Relaxed structures from a DFT study of the aqueous cleavage of the Al-N bond of Al(OH)2(H2O)-NHAl(OH)2(H2O) (a cluster model of AlN) by H2O2 (keeping its O-O bond); 3 further explicit waters

They can include metastable forms and fragments. Learned potentials proposed many of the starting structures.

An intermediate (2 Al, 17 H, 1 N and 11 O atoms, singlet), relaxed in B3LYP-D4 in a continuum of water:
31
pbc="F F F"
O -1.737 -0.86 -0.648
Al -1.302 -0.598 1.043
O -0.712 -2.051 1.845
O -2.682 0.23 1.771
N 0.206 0.575 1.162
Al 1.19 1.062 -0.417
O 2.411 2.325 -0.316
O -0.248 2.288 -0.978
O 2.581 -0.261 -0.043
O -0.394 0.249 -2.573
O 0.882 0.044 -1.907
O 1.682 -2.606 0.617
O 1.046 -2.643 -2.055
O -2.36 2.686 0.59
H -1.015 -0.222 -1.93
H -1.283 -2.831 1.853
H -2.709 0.306 2.735
H -0.624 1.854 -1.779
H -0.14 1.437 1.597
H 2.102 3.223 -0.493
H -1.027 2.467 -0.369
H 1.426 -2.806 -0.315
H 3.309 0.03 0.528
H 0.855 0.179 1.849
H 2.285 -1.18 0.277
H 0.823 -2.466 1.093
H -2.552 1.846 1.086
H 1.043 -1.649 -2.034
H 1.793 -2.884 -2.623
H -2.197 3.354 1.273
H -2.654 -1.099 -0.84

The products' complex (2 Al, 17 H, 1 N and 11 O atoms, singlet), relaxed in B3LYP-D4 in a continuum of water:
31
pbc="F F F"
O -2.1 1.176 1.984
Al -0.931 1.229 0.592
O -0.05 2.813 0.94
O 0.46 0.204 1.545
N -2.364 2.154 -0.534
Al 1.338 -2.336 -0.898
O 1.378 -2.157 0.853
O 1.878 -0.762 -1.489
O 2.224 -3.743 -1.418
O -0.395 -2.347 -1.45
O -1.013 -3.547 -0.897
O 2.348 2.177 1.791
O 0.156 1.131 -1.069
O -1.652 -0.5 -0.071
H -1.725 0.824 2.801
H 1.489 2.57 1.44
H 0.76 -0.72 1.282
H -3.144 1.534 -0.768
H -2.011 2.521 -1.422
H 1.041 -2.877 1.403
H 2.199 -0.704 -2.4
H 0.838 0.393 -1.224
H 2.162 -4.01 -2.345
H 1.277 0.736 1.7
H -2.767 2.95 -0.033
H -0.506 3.364 1.589
H 2.964 2.197 1.043
H -1.192 -4.069 -1.698
H 0.617 1.967 -1.236
H -2.125 -0.993 0.616
H -1.154 -1.176 -0.627

The reactants' complex (2 Al, 17 H, 1 N and 11 O atoms, singlet), relaxed in B3LYP-D4 in a continuum of water:
31
pbc="F F F"
O -1.48 1.609 0.479
Al -1.268 0.688 -1.015
O -2.685 -0.321 -1.315
O -0.725 1.819 -2.253
N 0.132 -0.608 -1.014
Al 1.176 -0.987 0.567
O 2.643 -1.926 0.289
O 0.631 -0.503 2.191
O 2.057 0.769 0.399
O 0.358 1.933 3.058
O 0.571 2.547 1.766
O -2.431 -2.411 0.414
O 0.17 -2.714 0.79
O 1.979 2.024 -1.97
H -2.029 1.197 1.162
H -3.559 0.087 -1.249
H -1.178 2.67 -2.332
H -0.826 -2.657 0.652
H -0.265 -1.485 -1.366
H 3.452 -1.416 0.156
H 0.118 -1.159 2.682
H 1.616 1.483 0.936
H 2.133 1.167 -0.514
H 0.463 0.952 2.83
H 0.795 -0.319 -1.74
H -2.59 -1.682 -0.246
H -2.878 -3.192 0.054
H -0.258 2.269 1.249
H 0.483 -3.446 0.235
H 1.002 2.01 -2.157
H 2.394 1.603 -2.739

The reactants' complex (2 Al, 17 H, 1 N and 11 O atoms, singlet), relaxed in B3LYP-D4 in a continuum of water:
31
pbc="F F F"
O -1.701 -0.547 -1.206
Al -0.778 0.955 -1.135
O -0.225 1.315 -2.768
O -1.559 2.304 -0.312
N 0.68 0.541 0.024
Al 0.375 -0.706 1.477
O 1.726 -1.662 2.072
O -1.274 -0.78 2.155
O 0.746 0.818 2.741
O -2.451 1.496 2.673
O -1.37 2.374 2.287
O 1.929 -2.483 -1.567
O -0.057 -2.088 0.152
O 1.548 -0.598 -3.499
H -2.196 -0.766 -2.006
H 0.135 2.194 -2.946
H -2.376 2.679 -0.668
H -0.77 -1.711 -0.442
H 1.414 0.127 -0.562
H 2.279 -1.276 2.762
H -1.876 -1.427 1.763
H 0.027 1.512 2.668
H 0.798 0.58 3.681
H -2.055 0.58 2.494
H 1.088 1.415 0.37
H 2.783 -2.275 -1.16
H 1.798 -1.789 -2.266
H -1.454 2.402 1.277
H 0.706 -2.301 -0.463
H 0.887 0.113 -3.275
H 1.223 -0.998 -4.32
